compound & system & functional & remark & minimum C-Mo distance between adsorbate C and surface Mo [Å] \\
\hline
hexafluorobutadiene adsorbed on Mo(110), with half a layer of O in threefold hollows (2×1) & molecular adsorption, coverage 0.89 nm⁻² & rev-vdW-DF2 & a bond of the surface opens & 2.24 \\